Simulation summary

Task: estimate the PET-OMat-S (machine-learned potential) result for Cd<sub>3</sub>Zn<sub>2</sub>Se<sub>2</sub>Te<sub>3</sub> [No. 44].
Answer: lowest zone-center optical phonon frequency (negative if imaginary) 30.39 1/cm

Task: estimate the SevenNet-l3i5 (machine-learned potential) result for Sn3Ge12Si [R3m].
Answer: lowest zone-center optical phonon frequency (negative if imaginary) 22.46 1/cm

Q: What does PET-OMat-S (machine-learned potential) give for Bi<sub>2</sub>AsSeCl [No. 119]?
A: The lowest zone-center optical phonon frequency (negative if imaginary) is -81.25 1/cm.

Task: estimate the MACE-MPA-0 (machine-learned potential) result for Ba<sub>2</sub>CoOsO<sub>6</sub> [No. 225] (remark: not the ground state).
Answer: lowest zone-center optical phonon frequency (negative if imaginary) 96.57 1/cm

Task: estimate the PBEsol result for AuVF<sub>6</sub> [No. 148].
Answer: lowest zone-center optical phonon frequency (negative if imaginary) 68.00 1/cm

Q: What does PBEsol give for ScTi<sub>3</sub>P<sub>2</sub> [No. 107]?
A: The lowest zone-center optical phonon frequency (negative if imaginary) is 183.2 1/cm.

Q: What does PBEsol give for Ba4Ta2O9 [P63/m] (+1.2% uniaxial strain along [1-100])?
A: The lowest zone-center optical phonon frequency (negative if imaginary) is 37.69 1/cm, the average ε<sub>∞</sub> is 3.943 and the direction-averaged n(0) is 1.986.

Q: What does HSE06 give for Sc3Cu2Hg [P4/mmm]?
A: The lowest zone-center optical phonon frequency (negative if imaginary) is 74.16 1/cm.

Q: What does PET-OMat-S (machine-learned potential) give for Pt<sub>2</sub>Al<sub>3</sub> [No. 164] (+2.4% [0001] uniaxial strain)?
A: The lowest zone-center optical phonon frequency (negative if imaginary) is 102.3 1/cm.

Task: estimate the PBEsol result for In2AgAu3Sn3 [P3m1].
Answer: lowest zone-center optical phonon frequency (negative if imaginary) 19.35 1/cm

Q: What does PBEsol give for Rb<sub>2</sub>ZnSnTe<sub>4</sub> [No. 121]?
A: The lowest zone-center optical phonon frequency (negative if imaginary) is 42.83 1/cm.

Task: estimate the PBEsol result for Mn2OsSi [F-43m].
Answer: lowest zone-center optical phonon frequency (negative if imaginary) 244.3 1/cm

Task: estimate the r2SCAN+D3(BJ) result for C<sub>26</sub>H<sub>17</sub>F<sub>2</sub>NO<sub>4</sub> [No. 2] (at 4 gigapascals).
Answer: lowest zone-center optical phonon frequency (negative if imaginary) 43.19 1/cm

Task: estimate the PET-OMAD-S (machine-learned potential) result for Tl<sub>2</sub>ZnS<sub>2</sub> [No. 72].
Answer: lowest zone-center optical phonon frequency (negative if imaginary) 31.83 1/cm

Q: What does SevenNet-l3i5 (machine-learned potential) give for Sc<sub>3</sub>Hf<sub>2</sub>TaCo<sub>6</sub> [No. 65]?
A: The lowest zone-center optical phonon frequency (negative if imaginary) is 41.81 1/cm.

Q: What does PET-MAD-S 1.6 (machine-learned potential) give for Ge<sub>3</sub>Pb<sub>5</sub> [No. 42]?
A: The lowest zone-center optical phonon frequency (negative if imaginary) is 28.19 1/cm.

Q: What does PET-OMat-S (machine-learned potential) give for Ga<sub>4</sub>PAsSb<sub>2</sub> [No. 121]?
A: The lowest zone-center optical phonon frequency (negative if imaginary) is 51.98 1/cm.

Task: estimate the PBEsol result for HfZnGa [P63/mmc].
Answer: lowest zone-center optical phonon frequency (negative if imaginary) 66.55 1/cm

Task: estimate the EAM (force field) result for W5Ag3 [C2/m].
Answer: lowest zone-center optical phonon frequency (negative if imaginary) 91.02 1/cm

Task: estimate the rVV10 result for AgSnBi [No. 107].
Answer: lowest zone-center optical phonon frequency (negative if imaginary) 22.58 1/cm

Q: What does r2SCAN give for BaTeCl6 [C2]?
A: The lowest zone-center optical phonon frequency (negative if imaginary) is 12.71 1/cm.

Task: estimate the r2SCAN result for ZrAuSb [Pnma].
Answer: lowest zone-center optical phonon frequency (negative if imaginary) 35.12 1/cm

Task: estimate the HSE06 result for Nb<sub>4</sub>Pt<sub>3</sub>Rh [No. 47].
Answer: lowest zone-center optical phonon frequency (negative if imaginary) 97.15 1/cm

Task: estimate the PET-OMat-S (machine-learned potential) result for MnFe2Sn3 [Cmmm].
Answer: lowest zone-center optical phonon frequency (negative if imaginary) 87.59 1/cm